trigonal ordered Hf₀.₂₅Zr₀.₇₅Se₁.₅Te₀.₅ [P3m1, trigonal] (3 GPa) was studied in r²SCAN+D3(BJ), where its calculated VBM–CBM gap equals 0.0 eV. trigonal NaLiZnS₂ [P3m1, trigonal] was studied in PBEsol, where its volume equals 18 Å3/atom. orthorhombic CoPt₃Ni₄ [Imm2, orthorhombic] ((100)-plane biaxial strain: +2%, cell clamped out of plane) was studied in PET-OMat-S (machine-learned potential), where its energy relative to the unstrained structure equals 13.80 meV per atom and its mean in-plane stress σ∥ (positive = tensile) equals 8.279 GPa. Within r2SCAN, In2AlAs3 [P-3m1] is found to have a volume of 21 Å3/atom.